Simulation summary

| formula | case | functional | remark | result |
|---|---|---|---|---|
| low-density a-InGaZnO4 model with ρ = 5.24 g·cm⁻³ | O atom (neighbours Ga at 1.83 Å (which has 4 O), Zn at 1.93 Å (4 O), Zn at 1.95 Å (4 O)), defect-free, quenched sample 8, 1 eV broadening, energy scale calibrated to ZnO's measured peak | r²SCAN with half a core hole | such values missed their lab check; a learned potential made the glass | O K-edge onset energy (σ = 0.25 Mb) 532.48 eV; centroid energy of the O K-edge absorption spectrum between 528 and 548 eV 538.98 eV; O K-edge XAS peak position (1st of 2 peaks) 535.0 eV; photon energy of O K-edge absorption peak 2 of 2 546.0 eV |
| amorphous In-Ga-Zn-O (In:Ga:Zn = 2:1:1) | O atom (neighbours In at 2.10 Å (which has 6 O), In at 2.15 Å (5 O), In at 2.19 Å (4 O), In at 2.25 Å (5 O)), defect-free, quenched sample 7, 1 eV broadening, energy scale calibrated to ZnO's measured peak | r²SCAN with a full core hole | such values missed their lab check; a learned potential made the glass | O K-edge onset energy (σ = 0.25 Mb) 531.68 eV; centroid energy of the O K-edge absorption spectrum between 528 and 548 eV 538.48 eV; O K-edge XAS peak position (1st of 4 peaks) 533.2 eV; photon energy of O K-edge absorption peak 2 of 4 537.7 eV; oxygen K-edge NEXAFS peak position (3rd peak out of 4) 543.3 eV; photon energy of the 4th of 4 absorption maxima at the oxygen K edge 545.3 eV |
| a-InZnO (In:Zn = 1:2) | O atom (neighbours Zn at 1.93 Å (which has 4 O), Zn at 2.05 Å (4 O), Zn at 2.05 Å (4 O), Zn at 2.10 Å (5 O)), defect-free, quenched sample 3, rearranged to a lower form, 1 eV broadening, energy scale calibrated to ZnO's measured peak | LAK with a full core hole on r²SCAN geometries | such values missed their lab check; a learned potential made the glass | O K-edge onset energy (σ = 0.25 Mb) 531.63 eV; centroid energy of the O K-edge absorption spectrum between 528 and 548 eV 538.65 eV; O K-edge XAS peak position (1st of 3 peaks) 534.0 eV; photon energy of O K-edge absorption peak 2 of 3 539.9 eV; oxygen K-edge NEXAFS peak position (3rd peak out of 3) 546.2 eV |
| amorphous In-Ga-Zn-O (In:Ga:Zn = 2:2:1) | O atom (neighbours Ga at 1.84 Å (which has 4 O), Zn at 1.92 Å (4 O), In at 2.20 Å (6 O)), defect-free, quenched sample 7, 1 eV broadening, energy scale calibrated to ZnO's measured peak | LAK with a full core hole on r²SCAN geometries | such values missed their lab check; a learned potential made the glass | O K-edge onset energy (σ = 0.25 Mb) 531.80 eV; centroid energy of the O K-edge absorption spectrum between 528 and 548 eV 538.83 eV; O K-edge XAS peak position (1st of 4 peaks) 533.5 eV; photon energy of O K-edge absorption peak 2 of 4 536.9 eV; oxygen K-edge NEXAFS peak position (3rd peak out of 4) 539.2 eV; photon energy of the 4th of 4 absorption maxima at the oxygen K edge 547.1 eV |
| amorphous In-Ga-Zn oxide (In:Ga:Zn = 3:2:1) | O atom (neighbours Ga at 1.82 Å (which has 4 O), In at 2.13 Å (6 O), In at 2.19 Å (6 O); 3.36 Å from the defect) at an O vacancy (charge +2; the missing O was bonded to 1 In and 2 Ga; nearest metals In at 2.3 Å, Ga at 2.3 Å, Ga at 2.4 Å, In at 2.9 Å and In at 3.4 Å), 1 eV broadening, energy scale calibrated to ZnO's measured peak | r²SCAN with a full core hole | such values missed their lab check; a learned potential made the glass; includes a lasting rearrangement of the glass | O K-edge onset energy (σ = 0.25 Mb) 531.89 eV; centroid energy of the O K-edge absorption spectrum between 528 and 548 eV 538.14 eV; O K-edge XAS peak position (1st of 5 peaks) 533.8 eV; photon energy of O K-edge absorption peak 2 of 5 536.5 eV; oxygen K-edge NEXAFS peak position (3rd peak out of 5) 538.4 eV; photon energy of the 4th of 5 absorption maxima at the oxygen K edge 541.6 eV |
| amorphous In-Zn oxide (In:Zn = 1:5) | O atom (neighbours Zn at 1.97 Å (which has 4 O), Zn at 2.03 Å (5 O), In at 2.21 Å (6 O), In at 2.22 Å (6 O); 3.74 Å from the defect) at an O vacancy (charge +2; the missing O was bonded to 3 In; nearest metals In at 2.1 Å, In at 2.3 Å, In at 2.9 Å, Zn at 2.9 Å and Zn at 3.1 Å), 1 eV broadening, energy scale calibrated to ZnO's measured peak | r²SCAN with half a core hole | such values missed their lab check; a learned potential made the glass; includes a lasting rearrangement of the glass | O K-edge onset energy (σ = 0.25 Mb) 531.46 eV; centroid energy of the O K-edge absorption spectrum between 528 and 548 eV 538.57 eV; O K-edge XAS peak position (1st of 4 peaks) 533.5 eV; photon energy of O K-edge absorption peak 2 of 4 537.0 eV; oxygen K-edge NEXAFS peak position (3rd peak out of 4) 539.3 eV; photon energy of the 4th of 4 absorption maxima at the oxygen K edge 543.9 eV |
| amorphous In-Ga-Zn-O (In:Ga:Zn = 2:3:1) | O atom (neighbours Ga at 1.82 Å (which has 4 O), Ga at 1.86 Å (4 O), Zn at 1.91 Å (3 O); 3.62 Å from the defect) at an O vacancy (charge 0; the missing O was bonded to 2 Ga and 1 Zn; nearest metals Ga at 0.9 Å, Ga at 2.0 Å, Zn at 2.2 Å, Zn at 2.9 Å and Ga at 3.2 Å), 1 eV broadening, energy scale calibrated to ZnO's measured peak | r²SCAN with half a core hole | such values missed their lab check; a learned potential made the glass; includes a lasting rearrangement of the glass | O K-edge onset energy (σ = 0.25 Mb) 533.08 eV; centroid energy of the O K-edge absorption spectrum between 528 and 548 eV 539.18 eV; O K-edge NEXAFS peak energy (sole peak) 536.2 eV |
| amorphous In-Ga-Zn-O (In:Ga:Zn = 1:4:1) | O atom (neighbours Ga at 1.81 Å (which has 4 O), Ga at 1.89 Å (6 O), Zn at 2.05 Å (5 O)), defect-free, quenched sample 8, 1 eV broadening, energy scale calibrated to ZnO's measured peak | r²SCAN with half a core hole | such values missed their lab check; a learned potential made the glass | O K-edge onset energy (σ = 0.25 Mb) 532.59 eV; centroid energy of the O K-edge absorption spectrum between 528 and 548 eV 539.39 eV; O K-edge XAS peak position (1st of 3 peaks) 534.9 eV; photon energy of O K-edge absorption peak 2 of 3 540.8 eV; oxygen K-edge NEXAFS peak position (3rd peak out of 3) 543.5 eV |
| a-GaZnO (Ga:Zn = 1:2) | O atom (of a hydroxyl; neighbours Zn at 1.91 Å (which has 4 O), Zn at 1.96 Å (4 O); H at 0.984 Å; 0.98 Å from the defect) at interstitial H (charge +1; as a hydroxyl; nearest metals Zn at 2.3 Å, Zn at 2.4 Å, Ga at 2.5 Å, Zn at 2.8 Å and Zn at 3.0 Å), 1 eV broadening, energy scale calibrated to ZnO's measured peak | LAK with a full core hole on r²SCAN geometries | such values missed their lab check; a learned potential made the glass | O K-edge onset energy (σ = 0.25 Mb) 533.32 eV; centroid energy of the O K-edge absorption spectrum between 528 and 548 eV 539.47 eV; O K-edge XAS peak position (1st of 3 peaks) 535.9 eV; photon energy of O K-edge absorption peak 2 of 3 538.3 eV; oxygen K-edge NEXAFS peak position (3rd peak out of 3) 545.3 eV |
| a-GaZnO (Ga:Zn = 5:1) | O atom (neighbours Ga at 1.83 Å (which has 4 O), Ga at 1.84 Å (5 O), Zn at 2.03 Å (5 O)), defect-free, quenched sample 4, rearranged to a lower form, 1 eV broadening, energy scale calibrated to ZnO's measured peak | r²SCAN with a full core hole | such values missed their lab check; a learned potential made the glass | O K-edge onset energy (σ = 0.25 Mb) 532.70 eV; centroid energy of the O K-edge absorption spectrum between 528 and 548 eV 538.67 eV; O K-edge XAS peak position (1st of 3 peaks) 534.2 eV; photon energy of O K-edge absorption peak 2 of 3 536.8 eV; oxygen K-edge NEXAFS peak position (3rd peak out of 3) 540.0 eV |
| amorphous Ga-Zn oxide (Ga:Zn = 1:5) | O atom (of a hydroxyl; neighbours Ga at 1.89 Å (which has 4 O), Zn at 1.96 Å (4 O); H at 0.988 Å; 0.99 Å from the defect) at interstitial H (charge +1; as a hydroxyl; nearest metals Ga at 2.3 Å, Zn at 2.6 Å, Ga at 2.7 Å, Zn at 2.9 Å and Zn at 3.1 Å), 1 eV broadening, energy scale calibrated to ZnO's measured peak | r²SCAN with a full core hole | such values missed their lab check; a learned potential made the glass | O K-edge onset energy (σ = 0.25 Mb) 533.88 eV; centroid energy of the O K-edge absorption spectrum between 528 and 548 eV 539.51 eV; O K-edge NEXAFS peak energy (sole peak) 538.6 eV |
| amorphous In-Ga-Zn-O (In:Ga:Zn = 1:2:1) | O atom (neighbours Ga at 1.84 Å (which has 5 O), Ga at 1.86 Å (5 O), Zn at 2.08 Å (5 O), Zn at 2.09 Å (4 O)), defect-free, quenched sample 5, 1 eV broadening, energy scale calibrated to ZnO's measured peak | LAK with a full core hole on r²SCAN geometries | such values missed their lab check; a learned potential made the glass | O K-edge onset energy (σ = 0.25 Mb) 532.44 eV; centroid energy of the O K-edge absorption spectrum between 528 and 548 eV 539.32 eV; O K-edge XAS peak position (1st of 2 peaks) 535.1 eV; photon energy of O K-edge absorption peak 2 of 2 539.6 eV |
| amorphous In-Ga-Zn-O (In:Ga:Zn = 3:1:1) | O atom (neighbours In at 2.06 Å (which has 5 O), In at 2.12 Å (6 O), In at 2.17 Å (7 O)), defect-free, quenched sample 7, 1 eV broadening, energy scale calibrated to ZnO's measured peak | r²SCAN with a full core hole | such values missed their lab check; a learned potential made the glass | O K-edge onset energy (σ = 0.25 Mb) 531.44 eV; centroid energy of the O K-edge absorption spectrum between 528 and 548 eV 538.36 eV; O K-edge XAS peak position (1st of 2 peaks) 533.1 eV; photon energy of O K-edge absorption peak 2 of 2 537.2 eV |
| a-InGaO (In:Ga = 2:1) | O atom (of a hydroxyl; neighbours Ga at 1.86 Å (which has 5 O), In at 2.16 Å (5 O); H at 1.026 Å; 1.03 Å from the defect) at interstitial H (charge +1; as a hydroxyl; nearest metals In at 2.3 Å, Ga at 2.4 Å, Ga at 2.7 Å, In at 3.0 Å and In at 3.2 Å), 1 eV broadening, energy scale calibrated to ZnO's measured peak | r²SCAN with a full core hole | such values missed their lab check; a learned potential made the glass | O K-edge onset energy (σ = 0.25 Mb) 533.23 eV; centroid energy of the O K-edge absorption spectrum between 528 and 548 eV 539.62 eV; O K-edge XAS peak position (1st of 2 peaks) 535.0 eV; photon energy of O K-edge absorption peak 2 of 2 539.3 eV |
| a-InGaO (In:Ga = 1:1) | O atom (of a hydroxyl; neighbours Ga at 1.88 Å (which has 4 O), In at 2.12 Å (6 O); H at 0.994 Å; 0.99 Å from the defect) at interstitial H (charge +1; as a hydroxyl; nearest metals Ga at 2.5 Å, In at 2.7 Å, In at 2.7 Å, Ga at 2.8 Å and In at 3.1 Å), 1 eV broadening, energy scale calibrated to ZnO's measured peak | LAK with a full core hole on r²SCAN geometries | such values missed their lab check; a learned potential made the glass | O K-edge onset energy (σ = 0.25 Mb) 533.34 eV; centroid energy of the O K-edge absorption spectrum between 528 and 548 eV 539.98 eV; O K-edge XAS peak position (1st of 2 peaks) 537.7 eV; photon energy of O K-edge absorption peak 2 of 2 539.8 eV |
| amorphous In2O3 | O atom (neighbours In at 2.06 Å (which has 5 O), In at 2.15 Å (5 O), In at 2.20 Å (5 O), In at 2.33 Å (6 O)), defect-free, quenched sample 6, 1 eV broadening, energy scale calibrated to ZnO's measured peak | LAK with a full core hole on r²SCAN geometries | such values missed their lab check; a learned potential made the glass | O K-edge onset energy (σ = 0.25 Mb) 531.51 eV; centroid energy of the O K-edge absorption spectrum between 528 and 548 eV 538.32 eV; O K-edge XAS peak position (1st of 2 peaks) 533.1 eV; photon energy of O K-edge absorption peak 2 of 2 538.3 eV |
| amorphous In-Ga-Zn oxide (In:Ga:Zn = 2:1:2) | O atom (neighbours Zn at 2.09 Å (which has 4 O), In at 2.22 Å (5 O), In at 2.23 Å (5 O), In at 2.34 Å (7 O)), defect-free, quenched sample 5, 1 eV broadening, energy scale calibrated to ZnO's measured peak | r²SCAN with a full core hole | such values missed their lab check; a learned potential made the glass | O K-edge onset energy (σ = 0.25 Mb) 531.37 eV; centroid energy of the O K-edge absorption spectrum between 528 and 548 eV 538.00 eV; O K-edge XAS peak position (1st of 3 peaks) 532.8 eV; photon energy of O K-edge absorption peak 2 of 3 537.1 eV; oxygen K-edge NEXAFS peak position (3rd peak out of 3) 539.5 eV |
| a-GaZnO (Ga:Zn = 1:1) | O atom (neighbours Ga at 1.84 Å (which has 4 O), Zn at 1.98 Å (4 O), Zn at 2.04 Å (4 O), Zn at 2.21 Å (4 O)), defect-free, quenched sample 1, 1 eV broadening, energy scale calibrated to ZnO's measured peak | LAK with a full core hole on r²SCAN geometries | such values missed their lab check; a learned potential made the glass | O K-edge onset energy (σ = 0.25 Mb) 532.47 eV; centroid energy of the O K-edge absorption spectrum between 528 and 548 eV 538.52 eV; O K-edge XAS peak position (1st of 2 peaks) 534.6 eV; photon energy of O K-edge absorption peak 2 of 2 544.7 eV |
| a-InGaO (In:Ga = 3:1) | O atom (neighbours In at 2.04 Å (which has 5 O), In at 2.12 Å (6 O), In at 2.21 Å (6 O)), defect-free, quenched sample 8, 1 eV broadening, energy scale calibrated to ZnO's measured peak | LAK with a full core hole on r²SCAN geometries | such values missed their lab check; a learned potential made the glass | O K-edge onset energy (σ = 0.25 Mb) 530.98 eV; centroid energy of the O K-edge absorption spectrum between 528 and 548 eV 538.30 eV; O K-edge XAS peak position (1st of 3 peaks) 532.9 eV; photon energy of O K-edge absorption peak 2 of 3 537.5 eV; oxygen K-edge NEXAFS peak position (3rd peak out of 3) 545.4 eV |
| amorphous In-Ga-Zn-O (In:Ga:Zn = 1:1:2) | O atom (neighbours Zn at 1.88 Å (which has 3 O), In at 2.12 Å (5 O), In at 2.19 Å (5 O); 2.44 Å from the defect) at an O vacancy (charge +2; the missing O was bonded to 1 In and 3 Zn; nearest metals In at 2.1 Å, Zn at 2.3 Å, Zn at 2.5 Å, Zn at 2.8 Å and Ga at 3.4 Å), 1 eV broadening, energy scale calibrated to ZnO's measured peak | LAK with a full core hole on r²SCAN geometries | such values missed their lab check; a learned potential made the glass | O K-edge onset energy (σ = 0.25 Mb) 530.88 eV; centroid energy of the O K-edge absorption spectrum between 528 and 548 eV 538.14 eV; O K-edge XAS peak position (1st of 3 peaks) 531.9 eV; photon energy of O K-edge absorption peak 2 of 3 536.4 eV; oxygen K-edge NEXAFS peak position (3rd peak out of 3) 540.2 eV |
| amorphous In-Ga-Zn-O (In:Ga:Zn = 1:1:4) | O atom (neighbours Zn at 2.00 Å (which has 4 O), Zn at 2.09 Å (4 O), In at 2.11 Å (5 O), In at 2.20 Å (6 O)), defect-free, quenched sample 6, 1 eV broadening, energy scale calibrated to ZnO's measured peak | LAK with a full core hole on r²SCAN geometries | such values missed their lab check; a learned potential made the glass | O K-edge onset energy (σ = 0.25 Mb) 531.81 eV; centroid energy of the O K-edge absorption spectrum between 528 and 548 eV 538.33 eV; O K-edge XAS peak position (1st of 3 peaks) 533.2 eV; photon energy of O K-edge absorption peak 2 of 3 535.9 eV; oxygen K-edge NEXAFS peak position (3rd peak out of 3) 540.5 eV |
| amorphous In-Ga oxide (In:Ga = 1:2) | O atom (neighbours Ga at 1.83 Å (which has 5 O), Ga at 1.90 Å (5 O), In at 2.23 Å (6 O)), defect-free, quenched sample 8, 1 eV broadening, energy scale calibrated to ZnO's measured peak | r²SCAN with half a core hole | such values missed their lab check; a learned potential made the glass | O K-edge onset energy (σ = 0.25 Mb) 532.65 eV; centroid energy of the O K-edge absorption spectrum between 528 and 548 eV 539.17 eV; O K-edge XAS peak position (1st of 3 peaks) 534.5 eV; photon energy of O K-edge absorption peak 2 of 3 537.0 eV; oxygen K-edge NEXAFS peak position (3rd peak out of 3) 539.8 eV |
| amorphous In-Zn oxide (In:Zn = 1:1) | O atom (neighbours Zn at 1.94 Å (which has 4 O), Zn at 1.98 Å (5 O), In at 2.11 Å (5 O), In at 2.21 Å (6 O)), defect-free, quenched sample 6, 1 eV broadening, energy scale calibrated to ZnO's measured peak | r²SCAN with half a core hole | such values missed their lab check; a learned potential made the glass | O K-edge onset energy (σ = 0.25 Mb) 532.13 eV; centroid energy of the O K-edge absorption spectrum between 528 and 548 eV 538.83 eV; O K-edge XAS peak position (1st of 3 peaks) 534.4 eV; photon energy of O K-edge absorption peak 2 of 3 537.0 eV; oxygen K-edge NEXAFS peak position (3rd peak out of 3) 544.5 eV |
| a-GaZnO (Ga:Zn = 2:1) | O atom (neighbours Ga at 1.81 Å (which has 4 O), Ga at 1.85 Å (4 O), Zn at 2.00 Å (4 O)), defect-free, quenched sample 7, 1 eV broadening, energy scale calibrated to ZnO's measured peak | LAK with a full core hole on r²SCAN geometries | such values missed their lab check; a learned potential made the glass | O K-edge onset energy (σ = 0.25 Mb) 532.49 eV; centroid energy of the O K-edge absorption spectrum between 528 and 548 eV 538.69 eV; O K-edge XAS peak position (1st of 3 peaks) 534.9 eV; photon energy of O K-edge absorption peak 2 of 3 540.3 eV; oxygen K-edge NEXAFS peak position (3rd peak out of 3) 545.7 eV |